Simulation summary

With PBEsol with the coupling to phonons, we obtain for cubic HRh₃Ta (space group No. 221) an electronic specific heat coefficient γ of 9.03 mJ/(mol K²). Calculations on monoclinic CCsFO₃Sn (space group No. 8) with r²SCAN yield a ρ of 4.17 g/cm³, a signed distance to the hull of all other phases (positive above) of 73 meV atom⁻¹ and a cohesion energy of 4.87 eV/atom. With r²SCAN, we obtain for LiMgF3 (space group Cmcm) a ρ of 3.02 g/cm³ and a cohesion energy of 4.67 eV/atom. With r²SCAN, we obtain for rhombohedral Hf₄O₂₄P₆Sr (space group No. 148) a magnetic moment per atom of 0.00 μ_B/atom.